Simulation summary

Within r²SCAN+rVV10, PtOF2 (No. 29) is found to have a ΔE_hull of 40 meV atom⁻¹, an atomisation energy per atom of 3.81 eV/atom, a density of 9.15 g/cm^3 and a formation energy per atom including spin-orbit coupling of -1.149 eV/atom. The Mössbauer hyperfine parameters of 99Ru in La4MgRu2 (No. 1) was studied in r²SCAN, where its ⟨δ⟩ relative to Ru metal equals 0.04 mm/s. CoZnGe (P42/mmc) was studied in r²SCAN, where its wavelength of the dip in R(λ) equals 620 nm and its reflectance R(λ_dip) equals 31 %. Within r²SCAN+rVV10, Tl3Y2PuSe6 (C2/m) is found to have an electron effective mass along the b axis of 5.7 m_0 and a m_e* at 12° from a of 21 m_0.